Q: What does HSE06 hybrid DFT give for O₂Sn (space group #180)?
A: The calculated band gap is 3.43 eV.
When O2Sn (P42/mnm) is measured, the band gap is 3.7 eV (n-type).

Q: What does GLLB-SC give for a free-standing 2D crystal of S₂Se₄Sn₃ (+2% in-plane uniaxial strain perpendicular to the shortest lattice vector)?
A: The calculated band gap is 1.83 eV.

Q: What does HSE06+D3(BJ)-ATM give for Mg₆S₄SeTe (space group #156)?
A: The calculated band gap is 2.10 eV.

Q: What does DFT (PBE) give for O₄VW (space group #119) (initial structure: I4̄m2)?
A: The calculated band gap is 0.00 eV.

Q: What does DFT (PBE) give for anti-K2NiF4-type Ca₄OP₂ ((110) in-plane biaxial strain of +2.25%, no out-of-plane cell relaxation)?
A: The calculated band gap is 1.27 eV.

Task: estimate the r2SCAN meta-GGA result for orthorhombic ZnSiN2 (space group Pna21) (+1.5% uniaxial strain along [100], other dimensions held).
Answer: calculated band gap 3.76 eV

Task: estimate the PBE0 result for B4 MgS.
Answer: calculated band gap 5.13 eV

Task: estimate the r2SCAN+SOC result for Al₆CuPt₂ (space group #139) ((001) in-plane biaxial strain of +1.5%, no out-of-plane cell relaxation).
Answer: calculated band gap 0.00 eV

Q: What does HSE06@PBE give for Ge3Si3N8 (space group Imm2) (+3% biaxial strain in the (001) plane, other dimensions held)?
A: The calculated band gap is 3.26 eV.

Task: estimate the r2SCAN meta-GGA result for AsIn₂N (space group #156) (biaxially strained by +1% in the (0001) plane).
Answer: calculated band gap 0.00 eV

Task: estimate the DFT (PBEsol) result for Cd₅S₄Se (space group #160).
Answer: calculated band gap 0.68 eV

Q: What does HSE06@PBE give for AsClGaLi (space group #24)?
A: The calculated band gap is 1.90 eV.

Task: estimate the rev-vdW-DF2 result for h-BN.
Answer: calculated band gap 3.53 eV
In the lab, it shows a band gap of 6.4 eV (hexagonal, approximate).

Q: What does GW (G0W0@PBE) give for orthorhombic perovskite BaO₃Ti (biaxially strained by -1% in the (001) plane)?
A: The calculated band gap is 3.97 eV.
When unstrained BaO3Ti (P4mm) is measured, the band gap is 3.25 eV.

Task: estimate the PBEsol+D3(BJ) result for In2GaAsSb2 (space group Pmn21).
Answer: calculated band gap 0.00 eV

Q: What does PBE0 give for HfO₈Si₃ (space group #12)?
A: The calculated band gap is 6.07 eV.